First-principles data

the fcc Cu(111) / L10 TiAl(101) junction (listed from the bottom up, matched at 18:7 surface cells, strained by up to 1%, each crystal's close-packed rows turned from the last one's by 19°) was studied in RPBE (remark: the same calculation in r2SCAN missed its lab check; an idealized interface), where its work of adhesion between the lower Cu and the upper TiAl equals 2.27 J m-2.
Within r2SCAN meta-GGA, the fcc Ir(111) / 7 atomic planes of bcc W(110) / fcc Ir(111) junction (listed from the bottom up, matched at 15:14:15 surface cells, strained by up to 1.8%, each crystal's close-packed rows turned from the last one's by 11° then 11°, the two leads twinned) (remark: this method missed its lab check; an idealized interface) is found to have a work of adhesion between the W and the upper Ir of 5.50 J m-2.